Computed values

A Co-for-Zr substitution in baddeleyite (zirconium(IV) oxide) (charge +2, spin 5/2, about C1 symmetry, nucleus: Co with 6 O at 1.73 to 2.18 Å, part of the defect and with the most spin) was studied in r2SCAN on HSE06 geometries (remark: transition-metal guests' couplings missed their lab check; a lower, rearranged state exists; the ground state is unsure; the orbital term is left out, and may be large; in a test radical the isotropic part was over 25% off the all-electron value), where its isotropic ⁵⁹Co hyperfine coupling a equals -47.8 MHz and its axial ⁵⁹Co hyperfine coupling b (A∥ = a + 2b) equals -22.8 MHz.